Simulation summary

[DFT (r2SCAN)] MgZrIrPd in F4̄3m: density of states at the Fermi level = 0.51 per eV per atom
[DFT (r2SCAN)] Hf₂WGa₂ in P4/mbm: density of states at the Fermi level = 0.48 per eV per atom
[DFT (r2SCAN)] Cr2N in Pbcn: density of states at the Fermi level = 0.15 per eV per atom
[DFT (r2SCAN)] Hf₅MnRu₄ in P4/mmm: density of states at the Fermi level = 0.31 per eV per atom
[DFT (r2SCAN)] Sr2Au7Zn12 in P-6: density of states at the Fermi level = 0.30 per eV per atom
[DFT (r2SCAN)] Cr₂NiRh₆ in C2/m: density of states at the Fermi level = 0.93 per eV per atom
[DFT (r2SCAN)] Sc₁₂TiIn₃ in P4/mmm: density of states at the Fermi level = 0.68 per eV per atom
[DFT (r2SCAN)] AuHf₄N₂S in P6̄m2: density of states at the Fermi level = 0.31 per eV per atom
[DFT (r2SCAN)] TiAu2Zn in Fm-3m: density of states at the Fermi level = 0.51 per eV per atom
[DFT (r2SCAN)] VAs in Cmcm: density of states at the Fermi level = 0.54 per eV per atom
[DFT (r2SCAN)] Ba₈Nb₇O₂₄ in P3m1: density of states at the Fermi level = 0.13 per eV per atom
[r2SCAN+rVV10] CsAgPaSe₄ in P2₁/m: density of states at the Fermi level = 0.12 per eV per atom